According to DFT-HSE06, As substituting for Zn in Zn2SiO4 (space group I-42d) (1 in 8) (remark: doubtful) has a calculated max. energy gap near EF of 2.065 eV. Experiment gives undoped Zn2SiO4 (willemite, R-3) a band gap of 5.4 eV.
At the WC level, the (010) surface plane of monoclinic Sn₂Ge₃S₂Se₃ (space group Cm) (7.9 Å thick film) (remark: doubtful: it includes the strain energy of another functional's geometry) shows a surface formation energy of 0.30 J/m².
At the GW (G₀W₀@r²SCAN) level, substitutional In on the Sr site (InSr) in tetragonal Sr₂CrTaO₆ (space group I4/m) (1 of 8 replaced) (remark: not the ground state) shows a calculated max. energy gap near EF of 1.495 eV and a calculated energy separation between the highest filled and lowest empty states of 1.328 eV.
According to DFT-r2SCAN, a neutral vacancy on the Y sublattice (VY) in tetragonal YPtZnAl₂ (space group I4mm) (25-atom host supercell) has a near-Fermi-level density of states (DOS, window half-width ≈ 0.4 eV) of 0.461 states/eV per atom.
At the DFT-PBEsol level, the (112̄0) surface plane of trigonal CaYCu₂Ge₂ (space group P3̄m1) (4.2 Å thick film) shows a near-Fermi-level density of states (DOS, window half-width ≈ 0.2 eV) of 0.825 states/eV per atom.
At the r²SCAN+rVV10 level, substitutional Rb on the Ba site (RbBa) (5-fold site) in monoclinic tribarium tungstate (space group C2/m) (1 of 12 replaced) shows a total spin magnetic moment of the cell of 0.985 μ_B and a largest atomic spin magnetic moment of 0.126 μ_B.
According to vdW-DF3-opt1, the (11-20) surface of BaNiCu2 (space group R-3m) (4.2 Å film) (remark: doubtful: it includes the strain energy of another functional's geometry) has a surface formation energy of 1.10 J/m².
According to DFT-r2SCAN, substitutional Mn on the Co site (MnCo) in tetragonal CoCu₂Al₂ (space group I4mm) (1 of 5 replaced) has a substitution energy E_sub of 0.06 eV.
According to DFT-PBEsol, the (10-10) surface of Au7Cu2 (space group P-62m) (20.0 Å film) has a surface formation energy of 1.26 J/m².
According to BEEF-vdW, a neutral V-on-Ag antisite in KAg2FeV2O8 (space group P-3) (42-atom cell, from the pure elements) (remark: not the ground state; doubtful: it includes the strain energy of another functional's geometry) has a formation enthalpy of -2.89 eV.
At the DFT-r2SCAN level, tetragonal La₅Ag₂In (space group I4/mcm) shows a near-Fermi-level density of states (DOS, window half-width ≈ 0.4 eV) of 1.218 states/eV per atom.
At the DFT-r2SCAN level, substitutional In on the Ru site (InRu) (site 1 of 2) in orthorhombic Ba₄Ru₃O₁₀ (space group Cmce) (1 of 6 replaced) shows a near-Fermi-level density of states (DOS, window half-width ≈ 0.4 eV) of 0.242 states/eV per atom, a degree of spin polarisation around EF of -65.66 %, a total spin magnetic moment of the cell of 9 μ_B and a largest atomic spin magnetic moment of 1.452 μ_B.